First-principles data

| formula | system | method | remark | result |
|---|---|---|---|---|
| amorphous Al$_{2}$O$_{3}$ with 7.2 OH/nm² | reaction O-H* + MoO2Cl2 → O-MoO2Cl* + HCl at a full inhibitor layer of 1,2-ethanedithiol (bound by ethanedithiol + OH* → C2H5S2* + H2O; 2.7 per nm²), 1.11 nm² cell | r²SCAN+rVV10 | not checked against measurements; one patch of a glass that a learned potential made; the slab has a lower form | transition-state energy (relative to the separated reactants) 0.55 eV; activation barrier (from the adsorbed state) 1.65 eV; reaction energy (from the separated reactants to the adsorbed products) 0.27 eV; reaction energy (from the separated reactants to the separated products) 0.29 eV |
| amorphous RuO$_{2}$ film on Ru(0001) bearing 3.8 OH/nm² (model of the native oxide on Ru) | reaction MoOCl4 → MoOCl3* + Cl*, 1.57 nm² cell | optB88-vdW//r²SCAN+rVV10 | r2SCAN+rVV10 missed its lab check on barriers; a lower path may exist; a structure isn't fully relaxed; its electronic state is in doubt; one patch of a glass that a learned potential made | transition-state energy (relative to the separated reactants) -1.19 eV |